Simulation summary

r2SCAN+rVV10 predicts that a vacuum-separated HfO2 (011) slab containing 8 cation planes and constructed from the non-centrosymmetric orthorhombic structure (space group Pca2_1) (slab at -1.5% equibiaxial strain, polar axis along [001], coverage of 1 OH⁻ (positive face) and 1 H⁺ (negative face) per 36 Å²) (remark: not checked against measurements; sensitive to the arrangement of H; the k-mesh can miss a band edge) has an electron affinity from the bulk CBM at the positive polar surface of 2.31 eV and a depth of the bulk conduction band minimum below the vacuum level of the negative polar face of 1.36 eV.